Computed values

compound  space group  theory  result
ScInOCl2  Cmcm  an independent-particle absorption spectrum (r2SCAN+rVV10, shifted to HSE06's gap)  589 nm birefringence 0.112; real refractive index (589 nm) 2.20; theoretical optical absorption edge minus bandgap 0.01 eV
beryllium gallium aluminum selenide BeGaAlSe4  I-4  r2SCAN  D_calc 4.46 g/cc; signed distance to the hull of all other phases (positive above) 3 meV/atom; E_coh per atom 3.79 eV/atom